Computed values

formula	space group	case	theory	remark	result
Si-precovered (15.4 adatoms/nm²) mixed Co/Si termination of CoSi(100) with one Cl adatom added	-	1.17 nm² cell	rev-vdW-DF2	the surface itself rearranges; the layer rearranges into a higher form than its reference, and a lower one may exist	net charge of the adsorbed species by Bader analysis -0.74 e; work function change upon adsorption, ΔΦ 0.24 eV; highest harmonic wavenumber of the adsorbate 324 cm-1
α-cristobalite SiO2(101) slab with single (Q3) silanols at a coverage of 4.9 nm⁻²	-	intact adsorbed AlMeCl2, coverage 0.61 per nm²	r2SCAN on r2SCAN+rVV10 geometries	-	adsorbate-induced vacuum level shift relative to the adsorbate-free surface 0.29 eV
β-Ga2O3	C2/m	Li on Ga's site next to interstitial H, in its lowest form at each charge	HSE	not checked against measurements	relaxation volume in charge state 0 2.8 Å^3
a-InGaZnO4	-	Ga atom (bonded to 5 O at 1.85 to 2.19 Å), defect-free, quenched sample 1	HSE06 on r2SCAN geometries	such values missed their lab check; a learned potential made the glass	⁷¹Ga quadrupolar coupling constant C_Q -9.1 MHz
Ru(0001) surface, no adsorbates or surface termination groups	-	reaction F* + BF2* → BF3 (ligand's removal by a reducing agent's fragment; following BF3 → BF2* + F*; the grafted B is bonded to one Ru of the surface), 1.01 nm² cell	rev-vdW-DF2//r2SCAN+rVV10	not checked against measurements	activation energy barrier (Ea) 0.19 eV; activation energy of the reverse reaction starting from the adsorbed products 0.55 eV; Ea,overall incl. desorption (largest energy increase from any state to a later one) 0.19 eV
lone rhodium adatom on suspended monolayer 1H-MoSe2 with one Mo and three of its coordinating Se atoms missing, cut from the upper surface	-	-	r2SCAN+rVV10	this method missed its lab check	E_ads at the most favorable site, referenced to the isolated atom, positive for binding 6.43 eV; relative energy of the permeation transition state (reference: isolated atom) -5.66 eV; energy at the most stable site relative to bulk Rh -0.65 eV; energy at the through-sheet saddle point with respect to bulk rhodium 0.13 eV; energy change from an adatom on the pristine sheet to the most stable site -3.74 eV; transition-state energy for passing through the sheet, relative to an adatom on the pristine sheet -2.97 eV
an O vacancy with added H near the interface of amorphous Al2O3 on amorphous In3GaZn2O8	-	2.6 Å into the amorphous In3GaZn2O8 from interface 1	TASK	one site in one model; one charge is only metastable; the glass itself may hold the carrier; the passivant doesn't stay bonded at the defect; includes a wider rearrangement of the stack; its depth differs with its charge; the same calculation in HSE06 missed its lab check	ε(+3/+2) − E_VBM, a-In3GaZn2O8 2.22 eV
S replacing one Se atom in an isolated Janus WSSe monolayer of 2H type	-	-	HSE	not checked against measurements	formation energy when neutral (from α-S and solid Se) -0.46 eV
diamond cubic Si	Fd-3m	Mo_i, charge +1, spin 1/2, about C3v symmetry, nucleus: Si with 4 Si at 2.35 to 2.36 Å, 4.5 Å from the atom with the most spin, mean of 6 alike	r2SCAN on HSE06 geometries	sensitive to the k-mesh; the isotropic part lacks core polarization	A_iso(²⁹Si) 3.67 MHz; anisotropic HF interaction constant b for ²⁹Si (defined by A∥ = a + 2b) 0.39 MHz
monoclinic HfO2	P21/c	interstitial H next to interstitial N, charge +2, C1 symmetry, local vibrational mode: the highest of 4, mainly a stretch of N-H	r²SCAN	the structure may be metastable in r2SCAN	fraction of the mode's kinetic energy localized on the defect's H atom 0.93; fraction of the mode's kinetic energy localized on the defect's N atom 0.07
cubic ZnSe	-	Cr_Zn	r²SCAN	-	μ_Cr in the PAW sphere at defect charge state q = 0 3.37 Bohr magnetons; μ_Cr in the PAW sphere at defect charge state q = -1 3.73 Bohr magnetons
Mo(110) (clean surface)	-	ordered monolayer of the alkyne C20H38 (R-C≡CH → RCC* + ½ H2, R = octadecyl), 4.77 molecules per nm², 1 per cell	optB88-vdW on rev-vdW-DF2 geometries	this kind of calculation missed its lab check; such changes were mostly too negative; noisy by about 0.05 eV	ΔWF upon coating -0.82 eV
O2 adsorbed on clean Ge(100)-(2×2), primitive cell, buckled dimers	-	coverage 0.78 per nm², reacted: split into 2 × O (on Ge), 1 O-O bond opened	HSE06-D3//r2SCAN+rVV10	the same calculation in r2SCAN+rVV10 missed its lab check; other products may be lower	adsorption energy of the reacted state relative to the gas-phase molecule (negative if exothermic) -4.87 eV
crystalline germanium (Fd-3m) doped to 1.4×10²¹ cm⁻³ with substitutional carbon (3.12 atomic percent)	-	periodic array of neutral dopants, at the undoped r2SCAN lattice, no spin-orbit coupling, conduction band edge taken at L	TASK on r2SCAN geometries	not checked against measurements	shift with doping of the lowest-lying state of the split conduction band minimum (CBM) -0.522 eV; unfolded spectral weight of the lowest component of the split conduction band minimum 22 %; conduction band edge shift ΔEc on doping (second-lowest split level) -0.093 eV; CB-edge spectral weight in the 2nd-lowest split level 67 %; doping-induced conduction band edge shift ΔEc for the third split level from the bottom 0.891 eV; spectral weight of the third-lowest level into which the conduction band edge splits 8 %
H-passivated Si(001)-(2×1) with +3.0% biaxial in-plane strain	-	reaction C (second layer) + Si (top layer) → C (top layer) + Si (second layer) (direct exchange between the top two layers; the two bonded atoms swap places directly, with no adatom or vacancy to help), 2.51 nm² cell	rev-vdW-DF2//r2SCAN+rVV10	not checked against measurements	reaction energy ΔE -0.59 eV
formation of [SiF3(OH)3]²⁻ and H⁺ from [SiF3(OH)2]⁻ and H2O in water	-	-	PBE0-D3(BJ)/SMD//B3LYP-D4 with 12 explicit outer waters	the same calculation in ωB97M-V/SMD missed its lab check; the method's mean absolute error on like measurements is 2.2 log units	acidity constant pK_a at 25 °C 12.4